Calculated properties

Calculations on substitutional B on the Si site adjacent to the Si vacancy in zinc-blende SiC (3C polytype, charge -1, spin 1, about Cs symmetry, nucleus: C with 1 B at 1.66 Å and 2 Si at 1.88 Å, 3.58 Å from the atom with the most spin) with DD-PBE0 on HSE06 geometries (remark: the ground state is unsure; may be spin-contaminated) yield a ¹³C isotropic hyperfine parameter a_iso of -20.7 MHz, a dipolar part of the ¹³C hyperfine interaction, (A∥ − A_iso)/2 of -17.8 MHz and a spin density integrated over the atom's Voronoi cell of -0.417 electrons.
Calculations on Ge on C's site next to interstitial C in C [Fd-3m] (charge +1, spin 1/2, about C1 symmetry, nucleus: C with 4 C at 1.47 to 1.58 Å, 2.24 Å from the atom with the most spin, mean of 2 alike) with r2SCAN on HSE06 geometries (remark: in a test radical the isotropic part was over 25% off the all-electron value) yield a ¹³C isotropic hyperfine parameter a_iso of 25.8 MHz and a dipolar part of the ¹³C hyperfine interaction, (A∥ − A_iso)/2 of 3.42 MHz.